Computed values

When the reaction [C4H9S]* + WF6 → F* + [C4H9S]WF5* at a full inhibitor layer of butanethiol (bound by BuSH → C4H9S* + ½ H2; 6.1 per nm²) on bare tungsten(110) (slab cell with a surface area of 1.48 nm²) is calculated with r2SCAN+rVV10 (remark: not checked against measurements; a higher saddle may lie on the way; an inhibitor lifts off the surface, over an unknown barrier; includes a rearrangement of the surface; the top may be a constrained point on the way into the layer), the ETS relative to the separated reactants is 0.71 eV.